Calculations on Ta6S (P-1) (r2SCAN structure, axes a < c < b) with LAK + Boltzmann transport with a constant relaxation time (remark: the same calculation in r2SCAN missed its lab check on Hall coefficients for a constant mean free path; the mean Hall coefficient's sign depends on the scattering that is assumed) yield a low-field ordinary Hall constant at 295 K, averaged over field directions (positive if hole-like) of -8.16 ×10⁻¹⁰ m³/C.

Calculations on fluorite-type Al2Pt (Fm-3m, no. 225) (DFT-r2SCAN optimised crystal structure) with LAK + Boltzmann transport with a constant relaxation time (remark: the same calculation in r2SCAN missed its lab check on Hall coefficients for a constant mean free path) yield an ordinary Hall coefficient R0 in the weak-field limit at 295 K (negative for electron-like carriers) of 1.03 ×10⁻¹⁰ m³/C.

Calculations on LaPt2Si2 (P4/nmm, no. 129) (DFT-r2SCAN optimised crystal structure) with HSE06 + Boltzmann transport with a constant mean free path (remark: the same calculation in r2SCAN missed its lab check; the mean Hall coefficient's sign depends on the scattering that is assumed; so anisotropic that a polycrystal's value can lie far from the mean) yield an ordinary RH at 295 K (H ∥ a, low-field limit, negative if electron-like) of -0.863 ×10⁻¹⁰ m³/C, a normal Hall coefficient at 295 K in a weak magnetic field parallel to c (negative for n-type conduction) of 0.622 ×10⁻¹⁰ m³/C and a low-field ordinary Hall constant at 295 K, averaged over field directions (positive if hole-like) of -0.368 ×10⁻¹⁰ m³/C.

With r2SCAN+SOC + Boltzmann transport with a constant mean free path, we obtain for antiperovskite CSnY3 (DFT-r2SCAN optimised crystal structure) (remark: the same calculation in r2SCAN missed its lab check) an ordinary Hall coefficient R0 in the weak-field limit at 295 K (negative for electron-like carriers) of -6.97 ×10⁻¹⁰ m³/C.

With LAK + Boltzmann transport with a constant mean free path, we obtain for CuSb3Zr5 (P63/mcm, no. 193) (DFT-r2SCAN optimised crystal structure) (remark: the same calculation in r2SCAN missed its lab check; so anisotropic that a polycrystal's value can lie far from the mean) an ordinary RH at 295 K (H ∥ a, low-field limit, negative if electron-like) of 4.62 ×10⁻¹⁰ m³/C, a normal Hall coefficient at 295 K in a weak magnetic field parallel to c (negative for n-type conduction) of -21.3 ×10⁻¹⁰ m³/C and a low-field ordinary Hall constant at 295 K, averaged over field directions (positive if hole-like) of -4.00 ×10⁻¹⁰ m³/C.

Calculations on B4Ir3Zr (P63/m, no. 176) (DFT-r2SCAN optimised crystal structure) with LAK + Boltzmann transport with a constant relaxation time (remark: the same calculation in r2SCAN missed its lab check on Hall coefficients for a constant mean free path; so anisotropic that a polycrystal's value can lie far from the mean) yield an ordinary RH at 295 K (H ∥ a, low-field limit, negative if electron-like) of -3.52 ×10⁻¹⁰ m³/C, a normal Hall coefficient at 295 K in a weak magnetic field parallel to c (negative for n-type conduction) of 3.30 ×10⁻¹⁰ m³/C and a low-field ordinary Hall constant at 295 K, averaged over field directions (positive if hole-like) of -1.24 ×10⁻¹⁰ m³/C.

Calculations on PdTa (P4/nmm, no. 129) with r2SCAN + Boltzmann transport with electron-phonon scattering (remark: this method missed its lab check on Hall coefficients for a constant mean free path; so anisotropic that a polycrystal's value can lie far from the mean) yield an ordinary RH at 295 K (H ∥ a, low-field limit, negative if electron-like) of 2.88 ×10⁻¹⁰ m³/C, a normal Hall coefficient at 295 K in a weak magnetic field parallel to c (negative for n-type conduction) of 0.109 ×10⁻¹⁰ m³/C, a low-field ordinary Hall constant at 295 K, averaged over field directions (positive if hole-like) of 1.96 ×10⁻¹⁰ m³/C and a μ_Hall (295 K, e-ph scattering only, from direction-averaged quantities) of 14 cm²/Vs.

Calculations on BCuIr (Fdd2, no. 43) (after r2SCAN structural relaxation, unit cell with c < a < b) with HSE06 + Boltzmann transport with a constant relaxation time (remark: the same calculation in r2SCAN missed its lab check on Hall coefficients for a constant mean free path) yield an ordinary RH at 295 K (H ∥ a, low-field limit, negative if electron-like) of 4.27 ×10⁻¹⁰ m³/C, an ordinary Hall effect (OHE) coefficient in a weak b-axis magnetic field at 295 K (negative for electrons) of -3.74 ×10⁻¹⁰ m³/C, a normal Hall coefficient at 295 K in a weak magnetic field parallel to c (negative for n-type conduction) of -3.80 ×10⁻¹⁰ m³/C and a low-field ordinary Hall constant at 295 K, averaged over field directions (positive if hole-like) of -1.09 ×10⁻¹⁰ m³/C.

Calculations on Ni2SnZr2 (P4/mbm, no. 127) (DFT-r2SCAN optimised crystal structure) with HSE06 + Boltzmann transport with a constant mean free path (remark: the same calculation in r2SCAN missed its lab check; the mean Hall coefficient's sign depends on the scattering that is assumed; so anisotropic that a polycrystal's value can lie far from the mean) yield an ordinary RH at 295 K (H ∥ a, low-field limit, negative if electron-like) of 1.28 ×10⁻¹⁰ m³/C, a normal Hall coefficient at 295 K in a weak magnetic field parallel to c (negative for n-type conduction) of 9.06 ×10⁻¹⁰ m³/C and a low-field ordinary Hall constant at 295 K, averaged over field directions (positive if hole-like) of 3.87 ×10⁻¹⁰ m³/C.

With LAK + Boltzmann transport with a constant mean free path, we obtain for InIrLi2 (F-43m, no. 216) (DFT-r2SCAN optimised crystal structure) (remark: the same calculation in r2SCAN missed its lab check; the mean Hall coefficient's sign depends on the scattering that is assumed) an ordinary Hall coefficient R0 in the weak-field limit at 295 K (negative for electron-like carriers) of -0.568 ×10⁻¹⁰ m³/C.

With LAK + Boltzmann transport with a constant mean free path, we obtain for BaPdGe3 (I4mm) (r2SCAN structure) (remark: the same calculation in r2SCAN missed its lab check; the mean Hall coefficient's sign depends on the scattering that is assumed) an ordinary RH at 295 K (H ∥ a, low-field limit, negative if electron-like) of -1.26 ×10⁻¹⁰ m³/C, a normal Hall coefficient at 295 K in a weak magnetic field parallel to c (negative for n-type conduction) of 1.31 ×10⁻¹⁰ m³/C and a low-field ordinary Hall constant at 295 K, averaged over field directions (positive if hole-like) of -0.405 ×10⁻¹⁰ m³/C.

With LAK + Boltzmann transport with a constant mean free path, we obtain for B20 RhSi (P213, no. 198) (DFT-r2SCAN optimised crystal structure) (remark: the same calculation in r2SCAN missed its lab check; the mean Hall coefficient's sign depends on the scattering that is assumed) an ordinary Hall coefficient R0 in the weak-field limit at 295 K (negative for electron-like carriers) of -0.812 ×10⁻¹⁰ m³/C.